First-principles data

Q: What does PBEsol ΔSCF on r2SCAN+rVV10 geometries give for a C atom (in a molecule with no bond to the surface; bonded to H and 2 C) of intact adsorbed acetylacetone (enol) on amorphous SiO2 with 4.1 OH per nm² (coverage 0.69 per nm²) (remark: not checked against measurements; one small patch, and a learned potential made the glass; the surface is metastable, as it has a lower form)?
A: The C 1s core-level shift with respect to the C bound to H and 2 C atoms in gaseous Hacac is -0.15 eV.